compound & case & method & remark & result \\
\hline
[AsCl$_2$(OH)] in aqueous solution & trigonal pyramid, spin singlet & B3LYP-D4/C-PCM with no outer waters & - & highest vibrational wavenumber in the harmonic approximation 3715 cm-1 \\
amorphous indium zinc oxide (In:Zn = 1:1 in atomic ratio) with interstitial hydrogen & sample-averaged value & r2SCAN + transition-state theory & a learned potential made the glass; the activation energy is too high, to judge by measurements & Arrhenius E$_a$ of defect diffusivity D, charge +1, 100–400 °C 1.15 eV \\